First-principles data

Compound  System  Functional  Remark  Mean phonon-defect scattering rate from the force-constant change alone (1 THz) [ns⁻¹]  Mean phonon-defect scattering rate from the force-constant change alone (1.5 THz) [ns⁻¹]  Mean phonon-defect scattering rate from the force-constant change alone (2 THz) [ns⁻¹]  Mean phonon-defect scattering rate from the force-constant change alone (3 THz) [ns⁻¹]  Mean phonon-defect scattering rate from the force-constant change alone (4 THz) [ns⁻¹]  Mean phonon-defect scattering rate from the force-constant change alone (6 THz) [ns⁻¹]
diamond cubic Si  substitutional iridium atom (IrSi), charge -1, no free-carrier scattering, 1e20 defects/cm³  r2SCAN + T-matrix and Boltzmann transport  this method missed its lab check on dopants that give free carriers; rough, as its electronic state depends on the k-points  5.8  100  720  75  90  85